Simulation summary

antiperovskite Dy₃InN / a learned potential, Reuss's bound at 300 K, on a structure that the potential relaxed and DFT didn't / bulk modulus in the Reuss approximation at 300 K computed with a machine-learned force field 93.8 GPa
Dy3Hg3Sn2 (space group Cmcm) / a learned potential, Reuss's bound at 300 K, on a structure that the potential relaxed and DFT didn't / bulk modulus in the Reuss approximation at 300 K computed with a machine-learned force field 66.8 GPa